DFT results

Compound & Symmetry & Functional & Result & experiment \\
\hline
Zn$_{2}$TeS & #115 & HSE & computed energy gap 1.88 eV & ZnS0.5Te0.5 (alloy): band gap = 2.36 eV \\
Ta2AlC MAX phase & P63/mmc & r²SCAN & square root of the Fermi-surface average of v_F² 6.86 10⁵ m/s; intraband plasma frequency for a-axis polarisation 5.96 eV; b-axis plasma frequency 5.96 eV; Drude plasma frequency for E ∥ c 2.49 eV & - \\